r²SCAN predicts that a silicon atom occupying an indium lattice site in InP (net charge +1 e) has a d_Si–P (4 nearest P) of 2.31 Å and a Si–P stretching force constant for the 4 nearest P neighbors of 5.8 eV/Å².